DFT results

crystal & space group & functional & mixing enthalpy (reference states: Si and Sn, both in space group Fd-3m) [meV per atom] \\
\hline
SnSi7 & P-43m, No. 215 & PET-MAD-S 1.6 (machine-learned potential) & 81.92 \\